PBEsol gives C2Co3Fe3Pb2 [Pmmm] (biaxially strained by +1% in the (100) plane) an electronic density of states near the Fermi level (within about 0.2 eV) of 0.968 states/eV per atom, a spin polarisation near the Fermi level of -18.36 %, a maximum atom-resolved spin moment of 1.606 Bohr magnetons, a strain energy of 1.481 meV atom⁻¹ and a ⟨σ∥⟩ (tension positive) of 3.010 GPa. PBEsol predicts that HfLa2NiO6 [P4/mmm] has an electronic density of states near the Fermi level (within about 0.2 eV) of 0.178 states/eV per atom, a spin polarisation near the Fermi level of 11.93 % and a maximum atom-resolved spin moment of 0.422 Bohr magnetons. r²SCAN gives NiAs-type IrSn [P63/mmc] an electronic density of states near the Fermi level (within about 0.2 eV) of 0.377 states/eV per atom and a mean magnitude of the group velocity on the Fermi surface of 8.133 10⁵ m/s. PBEsol gives AcN [P63mc] an electronic density of states near the Fermi level (within about 0.2 eV) of 0.073 states/eV per atom. r²SCAN predicts that HfTe6TiZr [P3m1] has an electronic density of states near the Fermi level (within about 0.2 eV) of 0.321 states/eV per atom. PBEsol+D3(BJ)+SOC predicts that C2PTa [R3m] has an electronic density of states near the Fermi level (within about 0.2 eV) of 0.639 states/eV per atom and a mean magnitude of the group velocity on the Fermi surface of 2.641 10⁵ m/s. r²SCAN gives Co2FePt [Fm-3m] an electronic density of states near the Fermi level (within about 0.2 eV) of 0.777 states/eV per atom, a mean magnitude of the group velocity on the Fermi surface of 4.291 10⁵ m/s, a spin polarisation near the Fermi level of -67.73 % and a maximum atom-resolved spin moment of 3.064 Bohr magnetons. vdW-DF-C09 predicts that HfZrN2 [P4/nmm] (+2.4% shear strain between [100] and [001]) has an electronic density of states near the Fermi level (within about 0.2 eV) of 0.296 states/eV per atom. PBE+D3(BJ) predicts that TiSnTe4 [P2/m] (+2% uniaxial strain along [010], other dimensions held) has an electronic density of states near the Fermi level (within about 0.2 eV) of 0.555 states/eV per atom, a strain energy of 2.597 meV atom⁻¹ and an axial stress under uniaxial loading (tensile positive) of 1.454 GPa. PBE predicts that Ni2Pt2GeSi3 [Pm] (remark: doubtful: the k-mesh, or the interpolation on it, may be too coarse) has an electronic density of states near the Fermi level (within about 0.2 eV) of 0.297 states/eV per atom. PW91 gives SrTl [Pm-3m] (same cell size and shape as SrCd) an electronic density of states near the Fermi level (within about 0.2 eV) of 0.591 states/eV per atom and a mean magnitude of the group velocity on the Fermi surface of 7.599 10⁵ m/s. LDA gives BiO3Ti [R3m] an electronic density of states near the Fermi level (within about 0.2 eV) of 0.466 states/eV per atom. PBE predicts that FeReS4 [P2/m] has an electronic density of states near the Fermi level (within about 0.2 eV) of 0.315 states/eV per atom. rev-vdW-DF2 predicts that Al2Pd [Fm-3m] has an electronic density of states near the Fermi level (within about 0.2 eV) of 0.390 states/eV per atom and a mean magnitude of the group velocity on the Fermi surface of 10.46 10⁵ m/s. AM05 predicts that SrAu4CTe [R3m] has an electronic density of states near the Fermi level (within about 0.2 eV) of 0.536 states/eV per atom. PBE+D3(BJ) predicts that PtSe4Ta [C2/m] (P = 3 GPa) has an electronic density of states near the Fermi level (within about 0.2 eV) of 0.566 states/eV per atom.